Computed values

- Ru(0001)-p(2×2)-O (θ = 1/4, hcp sites), O atom (bonded to C and Al, and to Ru of the surface) of intact adsorbed AlMe2(OiPr), coverage 0.99 per nm²: RPBE ΔSCF on r²SCAN+rVV10 geometries (remark: its lab check passed, but had no case like this) core-level O 1s binding energy (from the Fermi level, calibrated to one measured line) 530.75 eV
- HfO<sub>2</sub>(-111) (monoclinic, hydroxylated, 2.3 terminal OH nm⁻² + 2.3 bridging OH nm⁻²), surface O atom (bonded to 3 Hf; 1.7 Å below the surface's top heavy atom; one of 3 alike): r²SCAN ΔSCF on r²SCAN+rVV10 geometries (remark: its lab check passed, but had no case like this) core-level O 1s binding energy (from the vacuum level, calibrated to one measured line) 535.11 eV, core-level O 1s binding-energy shift (relative to the substrate's own line) -0.09 eV, initial-state part of the O 1s shift (relative to the substrate's own line) -0.23 eV, final-state (screening) part of the O 1s shift (relative to the substrate's own line) 0.14 eV
- hydroxylated (001) surface of anatase TiO<sub>2</sub> with 4.7 terminal OH groups per nm², O atom (in Cl2HOTi; bonded to H and Ti, and to Ti of the surface) of the adsorbed product of the step O-TiCl3* + H2O → O-TiCl2(OH)* + HCl (earlier: TiCl4 binds at O-H and loses Cl as HCl), coverage 0.78 per nm²: r²SCAN ΔSCF on r²SCAN+rVV10 geometries (remark: its lab check passed, but had no case like this; the real surface's full reconstruction is left out; the product may have lower forms) core-level O 1s binding energy (from the vacuum level of the adsorbate-free surface, calibrated to one measured line) 537.61 eV, core-level O 1s binding-energy shift (relative to the substrate's own line) 1.96 eV, initial-state part of the O 1s shift (relative to the substrate's own line) 0.60 eV, final-state (screening) part of the O 1s shift (relative to the substrate's own line) 1.36 eV
- clean (100) surface of TiN, O atom (bonded to C, and to Ti of the surface) of intact adsorbed MeCHO, coverage 0.86 per nm²: PBEsol ΔSCF on r²SCAN+rVV10 geometries (remark: its lab check passed, but had no case like this) core-level O 1s binding energy (from the Fermi level, calibrated to one measured line) 530.60 eV